* ordered HgSe₀.₂₅S₀.₇₅ (Pm), gap: HSE06, wavelength: 589, thickness: 500: PBE with spin-orbit coupling, by independent particles and with the shift to HSE06's gap, at 589 nm refractive index at 589 nm, if that lies below the direct gap with spin-orbit coupling 2.94, birefringence at 589 nm, if that lies below the direct gap with spin-orbit coupling 0.567
* RhSc₃O₆ (R3̄), gap: HSE06, wavelength: 589, thickness: 500: PBE with spin-orbit coupling, by independent particles and with the shift to HSE06's gap, at 589 nm refractive index at 589 nm, if that lies below the direct gap with spin-orbit coupling 2.24, birefringence at 589 nm, if that lies below the direct gap with spin-orbit coupling 0.012